{"compound": "SrPtZnAl2", "space_group": "I4mm", "method": "HSEsol", "cell volume per atom [Å3/atom]": 20.1}